Simulation summary

Li$_3$ClF$_2$ (No. 71); r2SCAN + SOC; E$_g$ (r2SCAN+SOC): 7.49 eV
VAgRb$_2$S$_4$ (No. 70); r2SCAN + SOC; E$_g$ (r2SCAN+SOC): 1.57 eV
Rb3Ta2AsS11 (Cc); r2SCAN + SOC; E$_g$ (r2SCAN+SOC): 2.10 eV [observed: optical gap = 2.21 eV (powder, electronic absorption spectroscopy)]
kingite (Al$_3$(PO$_4$)$_2$F$_3$·7H$_2$O); r2SCAN + SOC; E$_g$ (r2SCAN+SOC): 6.04 eV
monoclinic Na2CaCeTe4 (P2/m); r2SCAN + SOC; E$_g$ (r2SCAN+SOC): 0.41 eV
MgLi$_4$TeO$_6$ (No. 5); r2SCAN + SOC; E$_g$ (r2SCAN+SOC): 4.28 eV
C$_2$H$_3$CuO$_2$ (No. 11); r2SCAN + SOC; E$_g$ (r2SCAN+SOC): 1.43 eV
MgCaSrSbAs (No. 36); r2SCAN + SOC; E$_g$ (r2SCAN+SOC): 1.21 eV